Simulation summary

Crystal & Space group & System & Theory & Remark & Result & lab value \\
\hline
rhombohedral C & R$\bar{3}$m & - & rev-vdW-DF2 & - & lattice parameter along the a axis 2.466 Å; unit cell dimension c 20.36 Å; calculated density 2.233 g/cm³; ⟨d$_{NN}$⟩ 1.424 Å; average spacing between adjacent layers 3.392 Å & C (phase not stated): density = 3.52 g/cm³ (denser of two forms listed) \\
CaCd2C3N6 & C2/m & O substituting for N (site 1 of 2), 5.56% O & DFT-r2SCAN & - & lattice parameter along the a axis 6.240 Å; unit-cell parameter b 10.90 Å; unit cell dimension c 5.369 Å; ⟨d$_{NN}$⟩ at the dopant site 1.217 Å; volume change per atom 1.931 % & - \\
trigonal S3 Se1 Ta1 W1 & P3m1 & As$_{\mathrm{S}}$ center (site 2 of 3), 1 in 12 & r2SCAN+D3(BJ) & - & lattice parameter along the a axis 3.296 Å; unit cell dimension c 12.36 Å; average distance from the dopant site to its 3 nearest neighbors 2.526 Å; volume change per atom 0.486 % & - \\
TiPtSi2 & Pm & - & DFT-PBEsol & - & lattice parameter along the a axis 5.590 Å; unit-cell parameter b 3.374 Å; unit cell dimension c 12.86 Å & - \\
trigonal ordered WSe$_{1.5}$Te$_{0.5}$ & P3m1 & Cr$_{\mathrm{W}}$ center (next to 6 Se), 1 in 8 & rev-vdW-DF2 & doubtful & lattice parameter along the a axis 3.352 Å; unit cell dimension c 13.29 Å; average distance from the dopant site to its 6 nearest neighbors 2.483 Å; volume change per atom -0.852 % & - \\
LaPd2Ge2 & Fmmm & under +1.6% of biaxial strain in the (110) plane (on the ordered crystal's own axes) & DFT-PBE & - & lattice parameter along the a axis 6.123 Å; unit-cell parameter b 6.339 Å; unit cell dimension c 10.36 Å & - \\
cubic Ir1 Si1 & P2$_1$3 & - & DFT-r2SCAN & - & lattice parameter along the a axis 4.740 Å & - \\
orthorhombic Hf1 Pd1 Si1 & Pnma & As$_{\mathrm{Si}}$ center, 12.5% As & DFT-PBEsol & - & lattice parameter along the a axis 6.519 Å; unit-cell parameter b 3.868 Å; unit cell dimension c 7.529 Å; average distance from the dopant site to its 9 nearest neighbors 2.676 Å; volume change per atom 0.592 % & - \\
monoclinic Cu2 N2 Sr1 & P2/m & - & DFT-PBEsol & - & lattice parameter along the a axis 4.050 Å; unit-cell parameter b 3.301 Å; unit cell dimension c 5.379 Å; calculated density 5.930 g/cm³; ⟨d$_{NN}$⟩ 2.026 Å; lattice angle β of the conventional cell 109.1 ° & - \\
monoclinic Ag1 Cu1 Ni1 Sn1 & Pm & In$_{\mathrm{Ag}}$ center (next to 2 Ag, 2 Cu, 4 Ni and 4 Sn), 25% In & DFT-PBEsol & - & lattice parameter along the a axis 5.284 Å; unit-cell parameter b 4.230 Å; unit cell dimension c 5.491 Å; average distance from the dopant site to its 12 nearest neighbors 2.859 Å; volume change per atom 3.459 % & - \\
trigonal ordered In$_{0.25}$Ga$_{0.75}$Se$_{0.75}$S$_{0.25}$ & P3m1 & Cl$_{\mathrm{Se}}$ center (site 1 of 3), 1 in 12 & PBE+D3(BJ) & - & lattice parameter along the a axis 3.802 Å; unit cell dimension c 15.89 Å; average distance from the dopant site to its 3 nearest neighbors 2.613 Å; volume change per atom 0.185 % & - \\
rhombohedral ordered Hf$_{1.5}$Zr$_{0.5}$MoN$_3$ & R3 & Pb$_{\mathrm{Zr}}$ center, 1 in 4 & DFT-r2SCAN & - & lattice parameter along the a axis 5.281 Å; unit cell dimension c 17.27 Å; average distance from the dopant site to its 6 nearest neighbors 2.569 Å; volume change per atom 1.674 % & - \\
monoclinic ordered Sn$_{0.75}$Ge$_{0.25}$Te & Cm & As$_{\mathrm{Te}}$ center (site 2 of 3), under +1.2% of biaxial strain in the (10-10) plane ({211} on the underlying cubic axes), 6.25% As & DFT-PBEsol & - & lattice parameter along the a axis 8.738 Å; unit-cell parameter b 8.865 Å; unit cell dimension c 6.220 Å; average distance from the dopant site to its 6 nearest neighbors 2.947 Å; volume change per atom -1.020 % & - \\
Sn3STe2 & P-3m1 & Na substituting for Sn (next to 6 Te), 1 in 12 & DFT-PBE & - & lattice parameter along the a axis 4.363 Å; unit cell dimension c 10.79 Å; average distance from the dopant site to its 6 nearest neighbors 3.176 Å; volume change per atom -0.999 % & - \\
ordered In$_{0.5}$Ga$_{0.5}$Se & - & 2D slab & DFT-PBEsol & - & lattice parameter along the a axis 3.865 Å; geometric thickness (center to center of the outermost atoms) 5.085 Å & - \\
monoclinic Al2 Ga1 & C2/c & - & DFT-PBEsol & - & lattice parameter along the a axis 4.993 Å; unit-cell parameter b 8.690 Å; unit cell dimension c 4.885 Å & - \\
O3 Pb4 S1 & - & 2D slab & DFT-PBE & doubtful & lattice parameter along the a axis 6.117 Å & - \\
hexagonal ordered Ta$_{0.5}$Nb$_{0.5}$N & P$\bar{6}$m2 & - & DFT (LDA) & - & lattice parameter along the a axis 2.917 Å; unit cell dimension c 5.701 Å & - \\
tetragonal Fe5 Ni3 Pt2 & P4/mmm & - & DFT-PBEsol & - & lattice parameter along the a axis 2.592 Å; unit cell dimension c 17.74 Å & - \\
monoclinic As2 In3 Sb1 & Cm & Cd$_{\mathrm{In}}$ center (site 4 of 6), 8.33% Cd & DFT-PBE & - & lattice parameter along the a axis 23.41 Å; unit-cell parameter b 4.436 Å; unit cell dimension c 7.787 Å; average distance from the dopant site to its 4 nearest neighbors 2.723 Å; volume change per atom -0.481 % & - \\
Pb3CdTe4 & R-3m & - & DFT-PBEsol & - & lattice parameter along the a axis 4.481 Å; unit cell dimension c 43.72 Å; calculated density 8.154 g/cm³; ⟨d$_{NN}$⟩ 3.141 Å; minimum interatomic distance 3.040 Å & - \\
orthorhombic As2 Si4 V3 & C222 & - & DFT-PBEsol & - & lattice parameter along the a axis 4.607 Å; unit-cell parameter b 7.974 Å; unit cell dimension c 6.451 Å; calculated density 5.816 g/cm³; ⟨d$_{NN}$⟩ 2.480 Å; minimum interatomic distance 2.427 Å & - \\
trigonal ordered Mg$_{0.5}$Zn$_{0.5}$Se & P3m1 & Cu$_{\mathrm{Zn}}$ center, 1 in 9 & DFT-r2SCAN & - & lattice parameter along the a axis 4.088 Å; unit cell dimension c 6.747 Å; average distance from the dopant site to its 4 nearest neighbors 2.450 Å; volume change per atom -0.437 % & - \\
Fe1 Se1 & - & (10$\bar{1}$0) thin film, about 10 Å thick & DFT-PBEsol & - & lattice parameter along the a axis 3.733 Å; unit-cell parameter b 4.908 Å; ⟨d$_{NN}$⟩ 2.444 Å; geometric thickness (center to center of the outermost atoms) 8.620 Å & - \\